Calculated properties

| compound | functional | remark | result |
|---|---|---|---|
| amorphous Hf92Ba8 oxide | r2SCAN+rVV10 | a learned potential made the glass | density (d) 9.142 g cm⁻³; Young's modulus E 143 GPa; mean cationic coordination number ⟨CN⟩ 6.63; mean bond distance 2.184 Å; formation energy -3.72 eV/atom |
| non-crystalline As-Se-Si-S (28 at.% Se, 25 at.% Si and 19 at.% S, balance As) | r2SCAN+rVV10 | a learned potential made the glass | density (d) 3.265 g cm⁻³; Young's modulus E 17.7 GPa; average coordination number 2.78; mean bond distance 2.314 Å; formation energy -0.280 eV/atom |
| amorphous P13As7Se80 | r2SCAN+rVV10 | a learned potential made the glass | density (d) 4.029 g cm⁻³; Young's modulus E 13.2 GPa; average coordination number 2.20; mean bond distance 2.346 Å; formation energy 0.0446 eV/atom |
| non-crystalline Sb-Se-Ge (38 at.% Se and 24 at.% Ge, balance Sb) | r2SCAN+rVV10 | a learned potential made the glass | density (d) 5.320 g cm⁻³; Young's modulus E 28.8 GPa; average coordination number 2.95; mean bond distance 2.632 Å; formation energy -0.0539 eV/atom |
| non-crystalline (Zr0.67Ge0.05Te0.28)O2 | r2SCAN+rVV10 | a learned potential made the glass | density (d) 5.344 g cm⁻³; Young's modulus E 96.9 GPa; mean cationic coordination number ⟨CN⟩ 5.59; mean bond distance 2.081 Å; formation energy -2.83 eV/atom |
| non-crystalline S-Te-Ge (33 at.% Te and 31 at.% Ge, balance S) | r2SCAN+rVV10 | a learned potential made the glass | density (d) 4.114 g cm⁻³; Young's modulus E 19.5 GPa; average coordination number 2.63; mean bond distance 2.431 Å; formation energy -0.124 eV/atom |
| non-crystalline tantalum germanium oxide (Ta0.67Ge0.33O2.335) | r2SCAN+rVV10 | a learned potential made the glass | density (d) 6.380 g cm⁻³; Young's modulus E 79.0 GPa; mean cationic coordination number ⟨CN⟩ 5.19; mean bond distance 1.903 Å; formation energy -2.63 eV/atom |
| non-crystalline Al35.9Hf7.9O29.2N27 | r2SCAN+rVV10 | a learned potential made the glass | density (d) 4.672 g cm⁻³; Young's modulus E 185 GPa; mean cationic coordination number ⟨CN⟩ 4.47; mean bond distance 1.913 Å; formation energy -2.34 eV/atom |
| amorphous Al70Hf19Ti11 oxide | r2SCAN+rVV10 | a learned potential made the glass | density (d) 4.747 g cm⁻³; Young's modulus E 153 GPa; mean cationic coordination number ⟨CN⟩ 5.05; mean bond distance 1.893 Å; formation energy -3.34 eV/atom |
| non-crystalline silicon lanthanum zirconium oxide (Si0.7La0.25Zr0.05O1.875) | r2SCAN+rVV10 | a learned potential made the glass | density (d) 3.617 g cm⁻³; Young's modulus E 69.7 GPa; mean cationic coordination number ⟨CN⟩ 4.83; mean bond distance 1.977 Å; formation energy -3.21 eV/atom |
| non-crystalline Hf19.8Zr17.6O38.2N24.4 | r2SCAN+rVV10 | a learned potential made the glass | density (d) 7.788 g cm⁻³; Young's modulus E 150 GPa; mean cationic coordination number ⟨CN⟩ 6.02; mean bond distance 2.144 Å; formation energy -2.86 eV/atom |
| non-crystalline calcium silicon aluminum oxide (Ca0.42Si0.33Al0.25O1.455) | r2SCAN+rVV10 | a learned potential made the glass | density (d) 2.819 g cm⁻³; Young's modulus E 80.9 GPa; mean cationic coordination number ⟨CN⟩ 4.89; mean bond distance 2.049 Å; formation energy -3.25 eV/atom |
| non-crystalline Al19.8Si19.8O42.2N18.1 | r2SCAN+rVV10 | a learned potential made the glass | density (d) 2.893 g cm⁻³; Young's modulus E 143 GPa; mean cationic coordination number ⟨CN⟩ 4.18; mean bond distance 1.755 Å; formation energy -2.44 eV/atom |
| non-crystalline Si23.3Ca15.8La4.8O29.2N26.9 | r2SCAN+rVV10 | a learned potential made the glass | density (d) 3.411 g cm⁻³; Young's modulus E 104 GPa; mean cationic coordination number ⟨CN⟩ 5.00; mean bond distance 2.143 Å; formation energy -2.31 eV/atom |
| non-crystalline B24.8Al19.5O34N21.7 | r2SCAN+rVV10 | a learned potential made the glass | density (d) 2.520 g cm⁻³; Young's modulus E 110 GPa; mean cationic coordination number ⟨CN⟩ 3.58; mean bond distance 1.640 Å; formation energy -2.09 eV/atom |
| amorphous Sb31As5S54Se10 | r2SCAN+rVV10 | a learned potential made the glass | density (d) 4.043 g cm⁻³; Young's modulus E 20.4 GPa; mean bond distance 2.473 Å; formation energy -0.144 eV/atom |